Computed values

HSE06-D3(BJ)//r2SCAN+rVV10 with a ωB97M-V cluster correction predicts that the etch step (*O)3SiH + HCl(g) → (*O)3SiCl + H2(g) (HCl replacing H) on hydroxylated α-cristobalite SiO2(101) (4.9 OH/nm², single silanols) (lateral cell size: 1.63 nm²) (remark: r2SCAN+rVV10 missed its lab check on barriers) has a reaction barrier measured from the adsorbed initial state of 1.93 eV, a barrier height relative to the separated reactants of 1.44 eV and a backward activation energy E_a,b (adsorbed products as reference) of 2.44 eV. PBEsol ΔSCF on r2SCAN+rVV10 geometries predicts that an N atom (bonded to 3 H, and to Rh of the surface) of intact adsorbed NH3 on clean Rh(111) (at a coverage of 1.01/nm²) (remark: not checked against measurements) has a ΔE_B(N 1s) relative to N bound to 3 H in NH3(g), with the adsorbate-free work function φ added to the Fermi-referenced E_B of -0.31 eV. r2SCAN+rVV10 predicts that wurtzite GaN with Mg on 4.17% of the cation sites and Ge on 4.17% of the cation sites (stress-free, one quasi-random Ga44Mg2Ge2N48 cell) has an effective coordination number of N of 4.0 and a mean bond length of nitrogen atoms of 1.943 Å. HSE06 ΔSCF on r2SCAN geometries predicts that an As_{Al} center in aluminum nitride (AlN) (charge 0, atom: N with 3 Al at 1.90 to 1.93 Å and 1 As at 1.94 Å, 1.9 Å from the defect) (remark: such values missed their lab check) has a N 1s core-level binding energy shift from the defect-free crystal of 0.55 eV. RPBE on rescaled r2SCAN geometries gives a freestanding 2.99-nm-thick (100)-oriented thin film of aluminum (Al) [Fm-3m] (thickness 15 ML, temperature 300 K, current direction [001]) (remark: not checked against measurements) a ballistic conductance per unit width for a Fermi level shift of -0.2 eV of 52.3 G₀/nm, a ballistic conductance per unit width for a Fermi level shift of -0.1 eV of 53.2 G₀/nm, a ballistic conductance per unit width for a Fermi level shift of +0.1 eV of 55.4 G₀/nm and a ballistic conductance per unit width for a Fermi level shift of +0.2 eV of 56.6 G₀/nm. r2SCAN meta-GGA predicts that Ni migration by the vacancy mechanism in Ag [Fm-3m] (path: the lowest for long-range travel, on Ag's site, paired with a vacancy of Ag) (remark: a rival form or path lies close; the same calculation in PBEsol missed its lab check) has a migration volume (positive if pressure raises the barrier) of 5.3 Å3, a strain derivative of the migration barrier for biaxial strain in the (111) plane (tensile positive), minimum over orientations of -45 meV/%, a highest slope of migration energy vs. tensile biaxial strain in the (111) plane among hop orientations of -30 meV/%, a minimum strain derivative of the migration barrier over orientations, uniaxial stress along [100] (tensile strain positive) of -46 meV/% and a max. dE_m/dε over orientations (uniaxial stress ∥ [100], tensile ε > 0) of 16 meV/%. r2SCAN meta-GGA gives the C54 TiSi2(001) / 4 atomic planes of bcc Ta(110) / C54 TiSi2(001) junction (listed from the bottom up, matched at 4:10:4 surface cells, strained by up to 1.2%, each crystal's close-packed rows turned from the last one's by 4° then 4°, with a the shortest axis and c the longest) (remark: an idealized interface) an interlayer spacing (between the lower TiSi2 and the Ta) of 2.23 Å, a shortest distance from Si atoms in the lower TiSi2 to Ta atoms in the tantalum layer of 2.62 Å and a shortest distance from Ti atoms in the lower TiSi2 to Ta atoms in the tantalum layer of 2.76 Å. r2SCAN+rVV10//rev-vdW-DF2 gives the bond scission of adsorbed SiH2Cl2 that gives SiHCl2* and H* on molybdenum (111) (remark: the same calculation in rev-vdW-DF2 missed its lab check; it probably has a faster way to split) an activation barrier relative to the adsorbed reactant of 0.07 eV and an apparent activation energy relative to the gas-phase reactant of -2.17 eV. r2SCAN meta-GGA gives an In atom (with a share of the trapped electrons; neighbours O at 2.07, 2.07 and 2.14 Å; nearest metal In at 2.66 Å; 2.84 Å from the defect) at an O vacancy holding one H (charge -1; as H on metal; the missing O was bonded to 1 In, 1 Ga and 1 Zn; nearest metals Zn at 1.5 Å, Ga at 2.0 Å, In at 2.8 Å, In at 3.2 Å and Ga at 3.3 Å) in a-InGaZnO4 obtained at a quenching rate of 270 K ps⁻¹ (remark: such values missed their lab check, which had only other elements; a learned potential made the glass; it may ionize in a larger cell; metals trap two of the electrons, and in HSE06 such forms are almost never as stable as charge +1) a ¹¹⁵In nuclear quadrupole coupling constant (C_Q) of 266 MHz and an electric-field-gradient (EFG) asymmetry η of 0.35. r2SCAN meta-GGA gives ZrGa2-type Al2Ti (r²SCAN meta-GGA geometry, axes labelled b, c, a from longest to shortest) an areal ballistic conductance for transport normal to the (001) plane of 0.329 ×10¹⁵ S/m², an areal ballistic conductance for transport normal to the (100) plane of 0.473 ×10¹⁵ S/m², an areal ballistic conductance for transport normal to the (010) plane of 0.401 ×10¹⁵ S/m², an areal ballistic conductance for transport normal to the (110) plane of 0.460 ×10¹⁵ S/m², an areal ballistic conductance for transport normal to the (101) plane of 0.423 ×10¹⁵ S/m² and an areal ballistic conductance for transport normal to the (011) plane of 0.337 ×10¹⁵ S/m². RPBE//r2SCAN+rVV10 predicts that the reaction HF(g) → HF(surface, split or whole) on OH/H2O-terminated GaN(0001) (3:1, one ligand on every top Ga) after HF adsorption at 1.9 nm⁻² (in-plane supercell area: 1.05 nm2) (remark: not checked against measurements; the polar slab has an unscreened field; the starting surface has a lower form) has a mean reaction energy between zero coverage and this coverage of -0.77 eV and a ΔE_r averaged over the coverage interval starting at 1.0 nm⁻² and ending at this coverage of -0.72 eV. r2SCAN meta-GGA predicts that O impurity at the (20-21) symmetric tilt boundary with [1-210] tilt axis in hexagonal close-packed Ru (energetically preferred interstitial position, 0.72 nm² of boundary area per solute atom) (remark: this method missed its lab check) has a ΔE_seg from a bulk Ru interstitial site (negative = attractive) of -1.19 eV. r2SCAN with semicore states predicts that an O atom (bonded to 3 In at 2.02 to 2.18 Å) in amorphous In-Ga oxide (In:Ga = 3:1) (defect-free, quenched sample 1) (remark: such values missed their lab check; a learned potential made the glass) has a ¹⁷O quadrupolar coupling constant C_Q of 4.58 MHz. HSE06 + transition-state theory with r2SCAN prefactors gives oxygen vacancy in 5:1:3 amorphous In-Ga-Zn oxide (In:Ga:Zn cation ratio) (168-atom supercell, sample 3) (remark: a learned potential made the glass; not checked against measurements) a lg(D / cm² s⁻¹) at 100 °C for q = +2 of -22.1, a lg(D / cm² s⁻¹) at 200 °C for q = +2 of -17.4, a lg(D / cm² s⁻¹) at 300 °C for q = +2 of -14.5 and a lg(D / cm² s⁻¹) at 400 °C for q = +2 of -12.4. ωB97M-V/SMD//B3LYP-D4 predicts that the aqueous cleavage of the Y-O bond of Y(OH)2(H2O)-OSi(OH)3 (a cluster model of a silicate of Y) by HF2⁻ (3 further explicit waters, etchant at 1 mol/L, a path on which the metal first binds the new group) (remark: this method missed its lab check; includes the metal's uptake of water; the metal may hold too few waters; forms with a further bridge, which can be much lower, were left out) has a Gibbs free energy of the third intermediate (bond intact, new non-water ligand on the metal) relative to the separated reactants at 25 °C of -92.9 kJ/mol, a relative Gibbs energy of TS4 (Y-O bond breaking, 25 °C, separated reactants set to zero) of -64.1 kJ/mol and a relative free energy of the product complex (PC) at 25 °C, with the sum of the isolated reactants set to zero of -69.2 kJ/mol. LAK on r2SCAN geometries gives SiGe (F-43m) with In on 3.12% of the Si sites (7.3×10²⁰ cm⁻³) (ordered alloy, periodic array of neutral dopants, at the undoped r2SCAN lattice, no spin-orbit coupling) (remark: the same calculation in HSE06 missed its lab check) an optical m* (undoped host, RBA, same hole density p) of 0.334 m_e and a rigid-band unscreened plasma energy of the pristine host at equal hole density of 1.74 eV. transition-state theory on optB88-vdW//r2SCAN+rVV10 (no better than guessing on published processes) predicts that the initial uptake of (2,4-dimethylpentadienyl)(ethylcyclopentadienyl)ruthenium after the inhibitor trimethoxy(propyl)silane (100 Pa; a full layer wherever it stays) on bare Ru(0001) versus methylated amorphous SiO2 (a model of SiOCH), with 2.8 Si-CH3 and 1.4 OH per nm² (precursor at 10 Pa) (remark: r2SCAN+rVV10 missed its lab check on sticking probabilities; first steps on ideal surfaces, not a film's selectivity; one patch of a glass that a learned potential made; the limits are for a further step that takes 1 s or no time; the slab may have a lower form; this approach missed its lab check on selectivity; uptake on Ru(0001) may be too high; uptake on SiOCH may be too low) has a minimum log10 ratio of the uptake rate on Ru(0001) to that on SiOCH at 150 °C of -8.9 and an upper limit of log10 of the uptake rate on Ru(0001) over that on SiOCH at 150 °C of -7.4. transition-state theory on ωB97M-V//r2SCAN+rVV10 gives the reaction [C2F3O2]* + Mo(CO)6 → [C2F3O2]Mo(CO)5* + CO at a full inhibitor layer of CF3COOH (bound by CF3COOH + NH2* → C2O2F3* + NH3; 3.4 per nm²) on a-Si3N4 surface bearing 4.3 NH2 groups and 4.3 NH groups per nm² (surface cell area 1.16 nm², p = 10 Pa) (remark: not checked against measurements; its edge-sharing tetrahedra may be unusually reactive; one patch of a glass that a learned potential made; the slab has a lower form; with estimated vibrations) an activation energy of the reaction from the adsorbed state, from the local Arrhenius slope at 250 °C of 1.44 eV, a log10 k_fwd (k_fwd in s⁻¹, adsorbed reactant) at 250 °C of -1.3, a log10(k_−1/s⁻¹) for the reverse step at 250 °C of 9.6 and a log10 of the fraction of impinging molecules that react at 250 °C of -12.1. HSE06 (partly with r2SCAN force constants) + T-matrix and Boltzmann transport gives a F_{Si} center in silicon (Si) (q = 0, S = 1/2, F displaced from the lattice site, akin to an interstitial–vacancy complex, defect density 1e20 cm⁻³) (remark: the same calculation in r2SCAN missed its lab check; leaves out scattering by the defect's spin or reorientation; rough, as its spin state depends on the k-points; rough, as an atom is too loosely held to be harmonic) an average rate of phonon scattering by defects at 1 THz from bond-stiffness changes alone of 0.96 ns⁻¹, an average rate of phonon scattering by defects at 1.5 THz from bond-stiffness changes alone of 12 ns⁻¹, an average rate of phonon scattering by defects at 2 THz from bond-stiffness changes alone of 460 ns⁻¹, an average rate of phonon scattering by defects at 3 THz from bond-stiffness changes alone of 94 ns⁻¹, an average rate of phonon scattering by defects at 4 THz from bond-stiffness changes alone of 150 ns⁻¹ and an average rate of phonon scattering by defects at 6 THz from bond-stiffness changes alone of 170 ns⁻¹. r2SCAN meta-GGA gives a Cu_{i} center in bixbyite indium(III) oxide [Ia-3] (net charge +1 e) a copper–oxygen distance for the 3 closest oxygen neighbors of 2.18 Å, a distance from Cu to each of its 4th through 6th closest O neighbors of 2.43 Å, a nearest-neighbor Cu–In distance of 2.47 Å and a Cu–In distance (2nd to 4th nearest In atoms) of 2.59 Å. DFT-LDA predicts that the 16-formula-unit anatase TiO2 cell containing 1 Ta_Ti and 1 N_O (zero-stress geometry in Pm, lowest-energy atomic arrangement found, directions of the perfect anatase cell, taking a ≤ b) (remark: not checked against measurements; includes local shifts around the defects) has an average Ti polar off-centering along a of 0.000 Å, an average polar displacement of Ti along b of 0.001 Å, a mean polar off-centring of titanium along the c axis of 0.012 Å and an ionic dipole moment per unit volume from formal charges of 2.0 μC/cm2. r2SCAN-D4//ωB97X-D3(BJ) gives the gas-phase dissociative ionization e⁻ + Rh(acac)(C4H6) → Rh(C4H6) + acac⁺ (rearranged) + 2 e⁻ (acac: acetylacetonato, ligand: butadiene) (remark: not checked against measurements) a minimum energy thermochemically required for the reaction at 0 K of 12.97 eV. r2SCAN+rVV10 gives initially bare wurtzite ZnO(10-10), after replacing 4.5 O per nm² by 2 F each (1.34 nm² cell) a number of severed backbonds in the slab cell of 0.0. r2SCAN-D4/SMD//B3LYP-D4 predicts that hydrolytic cleavage of the silicon–germanium bond of the SiGe model compound SiH2F-GeH3 by H2O in an aqueous medium (neat H₂O, associative path, 3 added explicit H₂O) (remark: this method missed its lab check; the change with temperature is unreliable; ωB97M-V's barriers for Ge and SiGe are far above those from measured etch rates) has a log10 of the pseudo-first-order Eyring rate constant per bond in s⁻¹ at 80 °C in pure water of 2.0 and a log10 of the pseudo-first-order Eyring rate constant per bond in s⁻¹ at 160 °C in pure water of 2.7. ωB97M-V//ωB97X-D3(BJ) predicts that the gas-phase dissociation SnCl4(thf)⁻ (in loosely held pieces) → SnCl3(thf)⁻ (as loosely held pieces) + Cl (thf: tetrahydrofuran) (remark: not checked against measurements) has a ΔE of dissociation at 0 K of 1.85 eV. ωB97X-D3(BJ) gives gaseous Si(nPr)Cl3 (name: trichloro(propyl)silane) an E_ZPE of 2.744 eV. B2GP-PLYP-D3(BJ)//ωB97X-D3(BJ) predicts that the reaction RuO(OH)2(g) + e⁻ → RuO(OH)(g) + OH⁻(g) (remark: not checked against measurements; a ground state's spin is unsure) has a minimum energy thermochemically required for the reaction at 0 K of 1.63 eV. harmonic transition-state theory on r2SCAN+rVV10//rev-vdW-DF2 predicts that loss of one H atom from adsorbed CH2CC to the surface, forming CHCC* and H*, on Al-terminated Al3Ta(110) (remark: the same calculation in rev-vdW-DF2 missed its lab check on barriers) has a 200 °C forward rate constant, log10(k/s⁻¹) of 1.2, a 300 °C forward rate constant, log10(k/s⁻¹) of 3.2, a 400 °C forward rate constant, log10(k/s⁻¹) of 4.7 and a log10(k_rev/s⁻¹) at 300 °C, per site at unit coverages of 1.6. optB88-vdW//rev-vdW-DF2 gives CH2CHC adsorbed on Si-terminated C49-TiSi2(021) (axes a < c < b) (remark: the same calculation in rev-vdW-DF2 missed its lab check) a formation energy (reference species: CH4(g), H2(g)) of 2.86 eV. r2SCAN+rVV10 predicts that ZrO2 with the monoclinic P21/c structure, Pb acceptors on 3.12% of the cation sublattice, O-site vacancies (1.56%) providing charge compensation (σ = 0, single SQS configuration, Zr31PbO63) (remark: not checked against measurements) has a mean optical dielectric constant of 4.97. HSE06 + Boltzmann transport with a constant mean free path predicts that ZrRu3C [Pm-3m] (r2SCAN-optimized geometry) (remark: not checked against measurements) has an orbital magnetoresistance with the field perpendicular to the current (three-axis average, field × mean free path = 100 T nm) of 0.35 %, an orbital magnetoresistance with the field perpendicular to the current (three-axis average, field × mean free path = 1000 T nm) of 26 %, a three-axis-averaged longitudinal orbital magnetoresistance at Bλ = 100 T·nm of 0.017 % and a three-axis-averaged longitudinal orbital magnetoresistance at Bλ = 1000 T·nm of 0.51 %. r2SCAN meta-GGA predicts that self-trapped holes (a peroxide at charge +2) in amorphous Ga-Zn oxide (Ga:Zn = 1:1) (on atoms within a few Å of an O site at the top of the valence band, originally bonded to Zn at 1.91 Å, Zn at 1.99 Å, Zn at 2.02 Å, Zn at 2.05 Å, Fermi level at the conduction band minimum, against the perfect film) (remark: a learned potential made the glass; not checked against measurements, and a related check on crystals missed; one site in one model; the holes would rather be in the valence band) has a formation energy in charge state +2 of 4.33 eV.